DFT results

We ran PBEsol on AlCNi3 [Pm-3m] and found that its lattice constant a is 3.733 Å, its ρ_calc is 6.864 g/cc, its average nearest-neighbor distance is 2.021 Å, its min. C–1NN distance is 1.867 Å and its d_max from C to its first coordination shell is 1.867 Å.
When trigonal LuScMn₂O₆ [P-3m1] is calculated with PBEsol, the N(E) within ~0.2 eV of EF is 0.133 states/eV per atom, the electron spin polarization in an energy window around EF is -22.75 % and the max. atomic spin moment ms is 3.497 μB.